Computed values

| compound | space group | case | method | average nearest-neighbor distance around Li (CN = 5) [Å] |
|---|---|---|---|---|
| Sr2LiAgIn4Sn2 | Aem2 | 2 + 2 superlattice | r2SCAN | 2.775 |